Calculated properties

compound; symmetry; system; theory; remark; CBM effective mass [m_0]
ordered W0.25Mo0.75S2; #25; -; GGA-PBE; doubtful; 0.73
GeSi2N4; #6; under biaxial strain of -1.2% in the (100) plane; GGA-PBEsol; doubtful; 0.86
2H-WSSe; -; +2% equibiaxial strain in (0001), other strain components zero; r²SCAN; doubtful; 0.54
ordered GaP0.75As0.25; #25; -; LDA; -; 0.34
WZrLi2O6; #146; -; GGA-PBEsol; doubtful; 1.18
GaAlO3; R3; +1.5% biaxial strain in the (0001) plane; GGA-PBE; -; 0.30
ScInO3; R3c; -; GGA-PBE; doubtful; 0.39
ordered Mg0.6Zn0.4O; #166; 8 GPa; GGA-PBE; -; 0.33
PbZrO3 (PZO); #99; under biaxial strain of +2% in the (001) plane; r2SCAN+rVV10; -; 0.34
MgSc2O4; Fd-3m; -; GGA-PBEsol; -; 0.86
ordered Sn0.125Si0.875C; #160; +3% equibiaxial strain in (0001), other strain components zero; GGA-PBE; -; 0.42
Y2TaNbO8; C2; -1.2% biaxial strain in the (010) plane; GGA-PBEsol; doubtful; 2.01